Simulation summary

r2SCAN meta-GGA gives tetragonal Nb₂Cu₂B in P4/mbm a density of 8.25 g/cm³, an energy above competing phases of 225 meV/atom, a cohesive energy of 5.51 eV/atom and a states at Fermi level of 0.76 per eV per atom. r²SCAN+U predicts that Fe4V3O12 in R-3 has a largest atomic moment of 3.87 μB, a magnetisation of 0.00 T and a lead of parallel spins over the best other order of -66.3 meV per magnetic atom. HSEsol gives cubic LaNiSb in F4̄3m a magnetic moment of 0.0 μB per atom. r2SCAN meta-GGA gives tetragonal FeCu in P4/mmm a shear modulus of 70 GPa and a Young's modulus of 183 GPa. r²SCAN+rVV10 predicts that hexagonal Ni₂InSb₃ in P6̄m2 has a computed band gap of 0.0 eV. r2SCAN meta-GGA gives triclinic CaSi₂Sb in P1̄ (ISPIN = 1) a volume of 26 Å³ per atom. r²SCAN+U gives VSbO4 in I41md a density of 5.94 g/cm³. Measurements on VSbO4 (P42/mnm) find a density of 5980 kg/m³. r²SCAN+U gives monoclinic LaMnF₆ in P2₁/m a lead of parallel spins over the best other order of -3 meV per magnetic atom.